When tetragonal ordered Ru2NiAl0.5Ga2.5 (I4mm) is calculated with PBEsol, the mean density of states in a window of roughly ±0.4 eV centred on E_F is 0.584 states/eV per atom, the G_VRH is 94.58 GPa, the VRH-averaged elastic modulus E is 246.0 GPa, the highest zone-center phonon frequency of the computed cell is 323.9 1/cm, the excess enthalpy over a mechanical mixture of P4/mmm Ru2NiAl3 and P4/mmm Ru2NiGa3 is -0.259 meV atom⁻¹ and the ν_VRH is 0.301.